Computed values

DFT (PBE) predicts that W5Mo2 (space group Fmmm) (+2.25% biaxial strain in the (100) plane, other dimensions held) has an avg. NN distance rNN of 2.791 angstrom, a shortest W–neighbor distance in the first coordination shell of 2.791 angstrom and a distance from tungsten to the furthest atom in its first coordination sphere of 2.799 angstrom.
DFT (PBEsol) gives Fe4Ni (space group Fmmm) (+2% biaxial strain in the (001) plane, other dimensions held) an avg. NN distance rNN of 2.429 angstrom, a shortest Ni–neighbor distance in the first coordination shell of 2.424 angstrom and a distance from nickel to the furthest atom in its first coordination sphere of 2.461 angstrom.